AcOH [F-43m], As substituting for O, 1 in 8
functional: PBEsol
M_tot per cell: 0.925 μB
max. atomic spin moment ms: 0.262 μB

LiLa2MoO6 [P21/c], neutral La vacancy, 40-atom cell
functional: vdW-DF2
M_tot per cell: 1.002 μB
max. atomic spin moment ms: 0.674 μB

rutile TiO2 [P42/mnm], Ca substituting for Ti, 1 in 16
functional: r²SCAN
remark: doubtful: the moment doesn't fit the electron count, so bands are partly filled on this k-mesh
M_tot per cell: 0.889 μB
max. atomic spin moment ms: 0.088 μB

CaLaAsSe [R3m], neutral Ca vacancy, 28-atom cell
functional: r²SCAN
M_tot per cell: 2 μB
max. atomic spin moment ms: 0.390 μB